Calculated properties

## (001)-oriented polar orthorhombic HfO2 (space group Pca2_1) between short-circuited titanium-terminated TiN(111) electrodes, 8 cation planes thick, rock-salt TiN strained to fit the film, abrupt single-domain model, polarization counted from cubic fluorite, with 1/2 O removed and 1/2 N added for each outermost cation at its top interface, polarized away from the top interface
RPBE on r2SCAN+rVV10 geometries results
remark: not checked against measurements
E_z in the film (+z along the out-of-plane polarization): -1.5 MV/cm

## ferroelectric o-phase (Pca21) ZrO2 (001) layer between two grounded W (110) contacts, 8 cation planes thick, bcc W strained to fit the film, abrupt single-domain model, polarization counted from cubic fluorite, with 1/2 O removed for each outermost cation at its top interface, polarized away from the top interface
r2SCAN+rVV10 results
remark: not checked against measurements
E_z in the film (+z along the out-of-plane polarization): 2.9 MV/cm

## short-circuited Pt(111)/wurtzite AlN(0001)/Pt(111) capacitor, 8 cation planes thick, fcc Pt strained to fit the film, abrupt single-domain model, with 2/3 N added for each outermost cation at its top interface, polarized away from the top interface
PBEsol on r2SCAN+rVV10 geometries results
remark: not checked against measurements; an electrode reconstructed
E_z in the film (+z along the out-of-plane polarization): -1.8 MV/cm

## a shorted capacitor of wurtzite Al0.67Sc0.33N (0001) between Pt(111) electrodes, 8 cation planes thick, ordered alloy with zigzag chains of the rarer cation, fcc Pt strained to fit the film, abrupt single-domain model, with Hf in place of all the outermost cations at its top interface, polarized away from the top interface
PBEsol on r2SCAN+rVV10 geometries results
remark: not checked against measurements
E_z in the film (+z along the out-of-plane polarization): -2.9 MV/cm